Computed values

antiperovskite Sc3InC (Pm-3m) | r2SCAN | net spin moment: 0.00 μB/atom
Mn<sub>2</sub>SrSb<sub>2</sub> (P-3m1, no. 164) | r2SCAN+rVV10 | heat of formation: -0.66 eV per atom
Al<sub>4</sub>FeRe (Cmmm, no. 65) | r2SCAN | net spin moment: 0.00 μB/atom
Co<sub>5</sub>Se<sub>6</sub> (R-3, no. 148) | r2SCAN | theoretical density: 7.17 g/cm³ | energy relative to competing phases: 65 meV/atom | atomisation energy per atom: 3.79 eV per atom | DOS at E<sub>F</sub>: 0.34 per eV per atom
AgBiSBr2 (Cmcm) | r2SCAN | theoretical density: 6.36 g/cm³ | energy relative to competing phases: -2 meV/atom | atomisation energy per atom: 2.72 eV per atom
Co<sub>2</sub>TiScH<sub>6</sub> (Amm2, no. 38) | r2SCAN | maximum on-site magnetic moment: 1.10 μ_B | saturation magnetic polarisation J<sub>s</sub>: 0.47 T | magnitude of the spin polarisation P at the Fermi energy: 100 % | energy of the lowest non-ferromagnetic order relative to the ferromagnetic state: 15 meV per magnetic atom
dimanganese trioxide (R-3, no. 148) | r2SCAN+rVV10 | heat of formation: -2.12 eV per atom; vs experimental value: Mn2O3 (phase not stated): formation enthalpy -971 kJ/mol (298 K)
SrC<sub>2</sub>O<sub>5</sub> (C2, no. 5) | HSE06 | calculated band gap E<sub>g</sub>: 6.91 eV
MnFe(CO3)2 (P2/c) | r2SCAN | cell volume per atom: 9.9 Å³ per atom
ZnPt<sub>3</sub>Ti<sub>3</sub>Sb<sub>2</sub> (P3m1, no. 156) | r2SCAN | calculated band gap E<sub>g</sub>: 0.19 eV
FeMnS<sub>2</sub> (Pccm, no. 49) | PBEsol (remark: the magnetic order is undecided) | maximum on-site magnetic moment: 0.80 μ_B | saturation magnetic polarisation J<sub>s</sub>: 0.13 T | magnitude of the spin polarisation P at the Fermi energy: 53 % | energy of the lowest non-ferromagnetic order relative to the ferromagnetic state: 0.0 meV per magnetic atom
Cs<sub>2</sub>FeO<sub>5</sub>P (Ama2, no. 40) | r2SCAN+U | cell volume per atom: 20.4 Å³ per atom
AgTl<sub>2</sub>SbSe<sub>4</sub> (R3m, no. 160) | r2SCAN | theoretical density: 7.66 g/cm³ | energy relative to competing phases: 29 meV/atom | atomisation energy per atom: 2.76 eV per atom | DOS at E<sub>F</sub>: 0.17 per eV per atom
NiNa<sub>2</sub>F<sub>5</sub> (C2/c, no. 15) | r2SCAN+U | cell volume per atom: 12.2 Å³ per atom
Cr<sub>3</sub>BeO<sub>6</sub> (Pmn2<sub>1</sub>, no. 31) | r2SCAN+U | theoretical density: 4.65 g/cm³ | energy relative to competing phases: 21 meV/atom
BeCN<sub>2</sub> (Cm, no. 8) | DD-r2SCANH | calculated band gap E<sub>g</sub>: 5.70 eV